Calculated properties

PET-MAD-S 1.6 (machine-learned potential) gives Ti5Al2C3 (R-3m) (+1.5% biaxial strain parallel to (0001)) a volume per atom of 13.5 Å3/atom.
PBE predicts that Mn2Rh3C4 (P63/mmc) has an enthalpy of formation of 0.43 eV per atom.
PBEsol gives Mg7La (P4/mmm) (-2% biaxial strain in the (001) plane) an a-axis lattice constant of 4.870 Å, a c-axis lattice parameter of 8.152 Å, a density of 2.654 g/cm3, a mean distance to the closest neighbouring atom of 3.129 Å, a shortest La–neighbor distance in the first coordination shell of 3.274 Å and a longest La bond length in the first coordination shell of 3.444 Å.
PBE+D3(BJ) predicts that MgB2Cl8 (P-3m1) (on the lattice of MgB2Br8) (remark: doubtful) has an electron effective mass m* of 0.81 m0.
LAK gives Ag2CoMnO4 (I-4m2) a net magnetic moment μ of 0.95 Bohr magnetons per atom.
r²SCAN+D3(BJ)-ATM gives TiSiC2 (R3m) an enthalpy of formation of -0.24 eV per atom.
PET-OMat-S (machine-learned potential) predicts that InAl2Sb3 (P3m1) has a C44 of 20.67 GPa, a ν (Hill average) of 0.283, an estimated Vickers hardness (empirical correlation) of 3.426 GPa, a longitudinal wave velocity of the polycrystalline aggregate of 4.042 km/s, an isotropic aggregate V_S of 2.225 km/s and a Debye characteristic temperature from elastic data of 231.9 K.
PBEsol predicts that Cd2BeS2Se (P3m1) has an orientationally averaged effective hole mass (harmonic average) of 0.297 m0, a G_Hill of 17.51 GPa, an isotropic Young's modulus in the Voigt–Reuss–Hill (VRH) scheme of 47.99 GPa, a C11 of 77.28 GPa and a C12 of 46.84 GPa.
PET-OMat-S (machine-learned potential) gives Co4NiSi10 (Immm) an enthalpy of formation of -0.44 eV per atom.
vdW-DF2 predicts that ordered Sn0.5Ge0.25Si0.25 (P-4m2) (remark: without LO-TO splitting) has an ω_max(Γ) of 287 1/cm.
SevenNet-0+D3(BJ) (machine-learned potential) gives HfGeO4 (C2/m) an enthalpy of formation of -2.62 eV per atom.
Experimentally, WTe2 (1T', 6-layer polytype) has a band gap of 0.06 eV (quantum spin Hall monolayer on bilayer graphene/6H-SiC, ARPES). PBE0 gives 2H-WTe2 (P63/mmc) a calculated bandgap energy of 1.88 eV.
PBEsol gives Ti2CrN3 (Immm) (-1.6% biaxial strain parallel to (001)) a calculated bandgap energy of 0.00 eV.
PBE+D3(BJ) predicts that Hf3V2Se10 (P-3m1) has a volume per atom of 22.1 Å3/atom.
PBE+U predicts that GdRu2B2 (Fddd) has an enthalpy of formation of -0.51 eV per atom.
PBE+D3(BJ) gives ZrSSe (P63mc) a density of 4.911 g/cm3, a mean distance to the closest neighbouring atom of 2.610 Å, an a-axis lattice constant of 3.599 Å and a mean distance d_avg of the 6 nearest atoms from the Zr site of 2.636 Å.